| Crystal | Symmetry | Case | Method | Remark | Result |
|---|---|---|---|---|---|
| BaMgAg2V2O8 | P-3, trigonal | - | HSE12s | - | CBM effective mass 0.70 m_e |
| Ga3AlNAs3 | Pm, monoclinic | - | HISS | - | cell volume per atom 18.9 A^3/atom |
| Li4TiSnN4 (lithium titanium tin nitride) | C2/m, monoclinic | - | PBEsol+U | - | incompressibility 126 GPa |
| ordered In1.5Al0.5S3 | Cm, monoclinic | external pressure of 2 GPa | DD-RSH-CAM | - | calculated minimum vertical band gap 2.266 eV |
| Ag2AlBSe4 | I-4, tetragonal | - | DFT (r2SCAN) | - | mass per unit volume 5.419 g/cm³; average distance from each atom to its closest neighbor 2.265 Å; a 5.866 Å; lattice constant c 10.14 Å; mean bond length between the Ag site and its 4 nearest neighbours 2.660 Å |
| intermetallic BaCaNi | P21/m, monoclinic | uniaxial [100] strain of -2% | SevenNet-0 (machine-learned potential) | doubtful: it relaxed to a cell whose proportions differ from the given one's by over 8% | cell volume per atom 34.2 A^3/atom |
| intermetallic TiTaMnIr | F-43m, cubic | - | DFT (r2SCAN) | - | net magnetization 0.18 Bohr magnetons per atom |
| ordered AgBTe0.5SSe0.5 | C2, monoclinic | +3.6% equibiaxial strain in (001) | DFT (r2SCAN) | - | a 10.66 Å; b 5.666 Å; lattice constant c 6.020 Å; mass per unit volume 5.495 g/cm³; average distance from each atom to its closest neighbor 2.191 Å; d_min(S–first shell) 1.948 Å |
| Ba2Ta2O7 | Imma | +3.6% shear strain between [001] and [010] | DFT (r2SCAN) | without LO-TO splitting | highest Γ-point phonon frequency 866 cm-1 |
| Ti2Hf3WC3 (titanium hafnium tungsten carbide) | P3m1, trigonal | - | PBEsol+DMFT | - | calculated bandgap 0.00 eV |
| TiNiSi2 (titanium nickel silicide) | P4/nmm, tetragonal | - | DFT (LDA) | - | density of electronic states g(E) within roughly 0.2 eV on either side of the Fermi level 0.721 states/eV per atom |
| ordered LiNbSe1.5S0.5 | P3m1, trigonal | uniaxial [11-20] strain of +1.5% | hybrid DFT (HSE06) | - | strain averaged over the two transverse directions -0.332 % |